Q: What does r²SCAN+rVV10 give for Zn₂Sn₂TeSSe₂ (P3m1, No. 156) (1:1 superlattice)?
A: The E_f is -0.43 eV atom⁻¹.

Q: What does BEEF-vdW give for Zn₂Ca₃Sr₃ (Pmmm, No. 47) (1:1 superlattice)?
A: The calculated bandgap energy is 0.00 eV.

Q: What does PBEsol give for Ni₅Cu₅Mn₂ (Pmm2, No. 25) (1:1 superlattice) (remark: not the ground state)?
A: The mean density of states in a window of roughly ±0.4 eV centred on E_F is 0.925 states/eV per atom, the DOS spin polarization near E_F is -16.74 % and the maximum spin magnetic moment on a single atom is 3.273 Bohr magnetons.

Q: What does optB88-vdW give for SnPd₂CaSi (I4mm, No. 107)?
A: The mean density of states in a window of roughly ±0.4 eV centred on E_F is 0.508 states/eV per atom.

Q: What does r²SCAN give for Ga₂AuPdZr₂ (P6̄m2, No. 187) (1:1 superlattice)?
A: The Debye temperature from elastic constants is 309.9 K.

Q: What does PBEsol give for Co4Pt2Cu3Ni3 (Pmm2) (1 + 1 superlattice)?
A: The mean density of states in a window of roughly ±0.4 eV centred on E_F is 1.123 states/eV per atom, the DOS spin polarization near E_F is -62.02 % and the maximum spin magnetic moment on a single atom is 1.769 Bohr magnetons.

Task: estimate the r²SCAN result for Zr₂Hf₂C₃S (Cmm2, No. 35) (2:2 superlattice).
Answer: ρ 9.053 g/cm^3, mean NN distance 2.334 Å, length of lattice vector a 6.875 Å, b 9.619 Å, c lattice constant 6.741 Å and average distance between Hf and its 6 nearest neighbours 2.396 Å

Task: estimate the MACE-MPA-0 (machine-learned potential) result for IrCoTi₈ (P4/m, No. 83) (1:1 superlattice).
Answer: bulk elastic modulus 143 GPa